r2SCAN predicts that an O atom (bonded to 2 In, 1 Ga and 1 Zn; 3.71 Å from the defect) at interstitial H (charge +1; as a hydroxyl; nearest metals Ga at 2.3 Å, Zn at 2.5 Å, Zn at 2.5 Å, In at 2.6 Å and Zn at 2.7 Å) in InGaZnO4 in the amorphous phase (remark: not checked against measurements; a learned potential made the glass; without the cell's charged background, about 0.2 eV higher per unit of positive charge; with the core hole its sign may differ) has an initial-state O 1s binding-energy shift (relative to its element's mean in the defect-free film) of 0.59 eV and an initial-state O 1s binding-energy shift (relative to the same atom without the defect) of 0.18 eV.